crystal & symmetry & system & functional & remark & DOS near E$_{F}$ (about ±0.4 eV) [states/eV per atom] \\
\hline
VTaO$_{4}$ & I-4m2, No. 119 & no spin & DFT-LDA & - & 0.493 \\
Cr$_{2}$MoO$_{9}$ & P4/mmm, No. 123 & at 10 GPa & GGA-PBE & doubtful & 0.448 \\
CoNiSi4 & C2/m & - & DFT-LDA & - & 0.189 \\
W3NbS8 & P-6m2 & - & r²SCAN & - & 0.182 \\